Q: What does ωB97M-V//ωB97X-D3(BJ) give for the protolytic elimination of HCl from ZrCl4 + CH3CH2OH to form Zr(CH3CH2O)Cl3 in the gas phase (remark: this method missed its lab check on activation energies)?
A: The enthalpy barrier at 298 K with respect to the free reactants on the singlet potential energy surface is -5.7 kJ mol⁻¹.

Task: estimate the r²SCAN result for In on Si's site next to interstitial Ni in diamond cubic Si (Fd-3m) (in its lowest form at each charge).
Answer: minimum principal component of the elastic dipole tensor, charge state +1, Fermi level at the valence band maximum (positive for expansion) -0.3 eV, intermediate principal double-force moment of the defect (elastic dipole, positive = expansive), charge +1, Fermi level at the top of the valence band 13.8 eV and largest principal value of the elastic dipole tensor in charge state +1 with the Fermi level at the VBM (positive for lattice expansion) 17.6 eV

Task: estimate the r²SCAN result for Cd on Al's site in Ni2Al3 (P-3m1) (the lowest of the inequivalent sites).
Answer: q_Bader(Cd) -0.20 e, Cd site moment, m(Cd) 0 μB, relaxation volume 6.0 Å³, shortest Cd-Ni interatomic distance 2.52 Å and shortest Cd-Al interatomic distance 2.73 Å

Task: estimate the HSE06 on r²SCAN+rVV10 geometries result for a free-standing (101) slab of polar orthorhombic (Pca21) Hf0.5Zr0.5O2 with 8 cation layers (c-axis polarization, alternating hafnium and zirconium planes, uptake of 1 OH⁻ per 37 Å² on the positive face and as many H⁺ on the negative face) (remark: not checked against measurements; the bare film is only metastable).
Answer: E(products) − E(reactants) per pair of charges put on the faces when the bare slab takes up H2O -2.764 eV

Q: What does HSE give for a K-for-Al substitution (K_Al) in Ga3AlP4 (#215) (alloy with an ordered atomic arrangement)?
A: The nearest-neighbour K–P distance, charge state +1 is 2.82 Å, the off-centre displacement of the K atom at charge +1 is 0.72 Å, the nearest-neighbour K–P distance, charge state -1 is 2.70 Å, the off-centre displacement of the K atom at charge -1 is 0.64 Å, the nearest-neighbour K–P distance, charge state -2 is 2.81 Å and the off-centre displacement of the K atom at charge -2 is 0.72 Å.

Task: estimate the r²SCAN+rVV10 result for ZrCp(NMe2)3 adsorbed on Ge(100)-(2×1), with one OH and one H on each dimer, and every OH on the same side of the row (coverage 0.78 per nm², reacted: ZrC11H25N3O (with H2O from the surface, on Ge)) (remark: not checked against measurements; other products may be lower).
Answer: reactive adsorption energy E_ads vs. gas-phase adsorbate (more negative = stronger binding) -2.14 eV

Task: estimate the HSE result for a Ga vacancy near the interface between SiO2 and GaN(1-100) (GaN side of interface 2, depth 1.5 Å, 4 N first neighbours) (remark: one site in one model).
Answer: net spin magnetic moment in charge state -1 2 μB, smallest N-N interatomic distance across the vacant site (charge state -1) 3.51 Å and largest Hirshfeld-projected spin on any one atom, an N atom, charge state -1 0.77 μB

Q: What does RPBE//rev-vdW-DF2 give for H loss from SiH2I2* to give SiHI2* and H* on the Si-terminated (111) facet of C54-type TiSi2 already carrying 8.8 Si adatoms per nm² (supercell area of 1.36 nm²)?
A: The reverse reaction barrier with respect to separately adsorbed products is 1.58 eV and the TS energy vs. gas-phase reactant is 1.29 eV.

Task: estimate the r²SCAN with half a core hole result for an O atom (neighbours Zn at 1.91 Å (which has 4 O), Zn at 1.91 Å (4 O), Zn at 1.96 Å (4 O), Zn at 2.30 Å (5 O); 2.58 Å from the defect) at an O vacancy (charge +2; the missing O was bonded to 1 In and 2 Zn; nearest metals Zn at 2.2 Å, Zn at 2.3 Å, In at 2.4 Å, Zn at 3.1 Å and In at 3.1 Å) in In-Ga-Zn oxide (amorphous, 2:1:3 metal atomic ratio) (broadened by 1 eV, energy scale aligned to the experimental peak of ZnO) (remark: such values missed their lab check; a learned potential made the glass).
Answer: E_onset (O K-edge, σ = 0.25 Mb) 530.84 eV, spectral centroid Ec of the oxygen K-edge absorption in the range 528 to 548 eV 538.91 eV, O K-edge NEXAFS peak position (1st of 3) 534.8 eV, energy of the 2nd of 3 peaks in the O K-edge XANES 537.0 eV and O K-edge photoabsorption peak location (no. 3 of 3) 542.2 eV

Task: estimate the G0W0@ωB97X-D3(BJ)//ωB97X-D3(BJ) result for gaseous OsCl3 (name: osmium trichloride) (remark: not checked against measurements).
Answer: electron binding energy of occupied level 1, numbered downward from the highest with degenerate levels taken together 9.2 eV, electron binding energy of occupied level 2, numbered downward from the highest with degenerate levels taken together 9.5 eV, electron binding energy of occupied level 3, numbered downward from the highest with degenerate levels taken together 10.0 eV, electron binding energy of occupied level 4, numbered downward from the highest with degenerate levels taken together 10.3 eV, electron binding energy of occupied level 5, numbered downward from the highest with degenerate levels taken together 10.5 eV and electron binding energy of occupied level 6, numbered downward from the highest with degenerate levels taken together 11.8 eV

Q: What does transition-state theory on r²SCAN+rVV10 give for one H atom on free-standing graphene with a 21.8° tilt boundary of pentagons and heptagons (remark: not checked against measurements; bonds of the sheet break open; the atom probably desorbs more easily than it passes; rough, by a factor of ten or more; no tunnelling)?
A: The decadic logarithm of the rate coefficient in s⁻¹ for surmounting the through-sheet barrier from the landing site at 25 °C is -36.1, the log₁₀ of the TST pre-exponential factor in s⁻¹ for through-sheet crossing from the landing site, 25 °C is 14.3, the decadic logarithm of the rate coefficient in s⁻¹ for surmounting the through-sheet barrier from the landing site at 400 °C is -8.5 and the log₁₀ of the TST pre-exponential factor in s⁻¹ for through-sheet crossing from the landing site, 400 °C is 13.8.

Task: estimate the r²SCAN result for an O atom (bonded to 4 In; 3.21 Å from the defect) at an O vacancy holding one H (charge +1; as H on metal; the missing O was bonded to 2 In and 1 Ga; nearest metals Ga at 2.0 Å, In at 2.3 Å, In at 2.7 Å, Zn at 3.7 Å and Ga at 3.8 Å) in amorphous In-Ga-Zn oxide (In:Ga:Zn = 10:1:1) (remark: not checked against measurements; a learned potential made the glass; without the cell's charged background, about 0.2 eV higher per unit of positive charge; with the core hole its sign may differ).
Answer: initial-state O 1s core-level binding energy shift relative to the O average in the defect-free film 0.96 eV and O 1s binding energy shift in the initial-state approximation, relative to the same atom without the defect 0.32 eV